r2SCAN with half a core hole predicts that an O atom (neighbours Zn at 1.97 Å (which has 4 O), Zn at 1.97 Å (4 O), Ga at 2.00 Å (5 O), Zn at 2.08 Å (4 O); 2.56 Å from the defect) at an O vacancy (charge +2; the missing O was bonded to 4 Zn; nearest metals Zn at 1.9 Å, Zn at 2.2 Å, Zn at 2.4 Å, Zn at 2.7 Å and Zn at 2.9 Å) in amorphous InGaZnO_x (In/Ga/Zn molar ratio 1/1/2) (broadened by 1 eV, energy scale aligned to the experimental peak of ZnO) (remark: such values missed their lab check; a learned potential made the glass) has an O K-edge XANES onset energy at σ = 0.25 Mb of 531.82 eV, an O K-edge XAS centroid (528–548 eV) of 538.82 eV, an oxygen K-edge absorption peak energy (1st of 2 peaks) of 535.4 eV and a hν at the 2nd of 2 O K-edge absorption maxima of 538.1 eV.